HSE06 predicts that Ba3NbAs3O (Pnma) has a volume of 32.0 A^3/atom. G0W0 from r²SCAN, before the exciton predicts that Mg3ZnO4 (Cm, monoclinic) has a computed G₀W₀ quasiparticle gap (excitonic effects neglected) of 5.38 eV. r2SCAN predicts that DyNi2As2(103) surface (I4/mmm, tetragonal) (remark: on (103), nearest to Ni) has a CH4 dissociated-state energy with the fragments next to each other (r2SCAN meta-GGA) of 1.47 eV. r2SCAN gives IrZn3 (I4/mmm) a ΔH_f of -0.26 eV atom⁻¹.